| formula | system | theory | remark | calculated bandgap [eV] |
|---|---|---|---|---|
| coherent, periodic (111) multilayer of perovskite-phase SrTiO₃ and CaTiO₃ | alternating 2 and 2 cation planes, zero stress, space group P1 | DD-PBE0 on r2SCAN+rVV10 geometries | not checked against measurements | 3.7 |
| rocksalt MgO/BeO (111) superlattice | 1 and 1 cation planes in turn, stress-free, space group R32 | DD-PBE0 on r2SCAN+rVV10 geometries | not checked against measurements; the rock-salt cell is probably only metastable; the structure is a saddle, not a minimum | 8.5 |